Simulation summary

O_i in a-In-Ga-Zn-O (In:Ga:Zn = 2:1:1), site hosting a peroxo group at defect charge 0, one O bound to two In (2.25, 2.34 Å) and the other to three In (2.23, 2.29, 2.30 Å) | DD-PBE0 (remark: a learned potential made the glass; not checked against measurements, and a related check on crystals missed; a single hole may be bound too weakly; one site in one model; includes a lasting rearrangement of the glass) | U_eff -1.07 eV
extra O atom at an interstitial site near the amorphous HfO₂/amorphous InGaZn₄O₇ interface, d = 1.0 Å from interface 2 into a-InGaZn₄O₇, bonding: 2 O (q = +2), 2 Hf + 1 Zn (q = -2) | TASK (remark: one site in one model; includes a wider rearrangement of the stack; the defect moves or rebonds away from this site; not converged with the cell's size; its depth differs with its charge; the same calculation in HSE06 missed its lab check) | effective correlation energy U (negative for negative-U behavior), charge state -1 -0.89 eV
interstitial O near the interface of amorphous Al2O3 on amorphous SiO2, 0.5 Å into the amorphous Al2O3 from interface 2, bonded to 1 O + 1 Si at charge +1, bonded to 1 Al + 1 Si at charge -2 | TASK (remark: one site in one model; the defect moves or rebonds away from this site; not converged with the cell's size; the same calculation in HSE06 missed its lab check) | effective correlation energy U (negative for negative-U behavior), charge state 0 1.24 eV
C on Si's site near the interface of nitrided SiO2 on 4H-SiC(11-20), 2.3 Å into the 4H-SiC from interface 1, at a site bonded to 3 C + 1 N | TASK (remark: one site in one model; the same calculation in HSE06 missed its lab check) | effective correlation energy U (negative for negative-U behavior), charge state 0 3.35 eV | effective correlation energy U (negative for negative-U behavior), charge state -1 0.22 eV
extra germanium atom in an interstitial position near the boundary between HfO₂/SiO₂ and the (001) face of Si₀.₇₅Ge₀.₂₅ strained to match silicon, 0.9 Å into the Si0.75Ge0.25 from interface 4, the lower (001) face of Si0.75Ge0.25 against SiO2, bonded to 3 O at charge +2, bonded to 2 Si at charge -1 | TASK (remark: one site in one model; the same calculation in HSE06 missed its lab check) | effective correlation energy U (negative for negative-U behavior), charge state 0 1.77 eV
interstitial H near the interface of HfO2 on GaN(0001), 2.5 Å into the GaN from interface 1, the Ga face, (0001), of GaN against HfO2, bonded to 1 N at charge +1, bonded to 3 Ga at charge -1 | hybrid DFT (HSE06) (remark: one site in one model; this method missed its lab check) | effective correlation energy U (negative for negative-U behavior), charge state 0 -1.89 eV
V_O near the a-ZrO₂/a-SiO₂ interface, site in the amorphous ZrO₂ film, 4.0 Å off interface 2, CN = 3 (Zr) | TASK (remark: one site in one model; a nearby site is lower; a lower state of another sort isn't counted; a lower structure may be missing; the same calculation in HSE06 missed its lab check) | effective correlation energy U (negative for negative-U behavior), charge state +1 0.57 eV
H_i in the interfacial region of Si₃N₄ on Si(111), distance to interface 1 = 0.9 Å, in a-Si₃N₄, CN(N) = 1 at q = +1, CN(N) = 1 at q = -1 | hybrid DFT (HSE06) (remark: one site in one model; the H stays a proton, with its electrons on the stack's own atoms; this method missed its lab check) | effective correlation energy U (negative for negative-U behavior), charge state 0 -0.87 eV
single Si vacancy in the near-interface region of Al₂O₃ on (001)-oriented Si, 3.0 Å into the Si from interface 2, the lower (001) face of Si against Al2O3, at a site bonded to 4 Si | HISS (remark: one site in one model; includes a wider rearrangement of the stack; not converged with the cell's size; an unsure charge correction; the same calculation in HSE06 missed its lab check) | effective correlation energy U (negative for negative-U behavior), charge state -3 -0.17 eV
O_i in amorphous Ga₂O₃, at a site where it relaxes in charge state 0 to a peroxide ion, with O–Ga bonds of 1.97 and 1.98 Å on one O and 1.94 and 1.95 Å on the other | HISS (remark: a learned potential made the glass; not checked against measurements, and a related check on crystals missed; a single hole may be bound too weakly; one site in one model; includes a lasting rearrangement of the glass) | U_eff -0.98 eV
V_O near the HfO₂/Ge(001) interface, 0.2 Å into the amorphous HfO2 from interface 2, the lower (001) face of Ge against HfO2, at a site bonded to 2 Ge + 1 Hf | HISS (remark: one site in one model; includes a wider rearrangement of the stack; the carrier is trapped on other atoms nearby; the same calculation in HSE06 missed its lab check) | effective correlation energy U (negative for negative-U behavior), charge state 0 2.78 eV
interstitial O near the interface of Al2O3 on cation-terminated In0.5Ga0.5As(001), 6.0 Å into the In0.5Ga0.5As from interface 2, the lower cation-terminated (001) face of In0.5Ga0.5As against Al2O3, bonded to 1 As + 1 Ga + 1 In at charge +2, bonded to 2 Ga + 2 In at charge -2 | TASK (remark: one site in one model; its depth differs with its charge; the same calculation in HSE06 missed its lab check) | effective correlation energy U (negative for negative-U behavior), charge state +1 -0.19 eV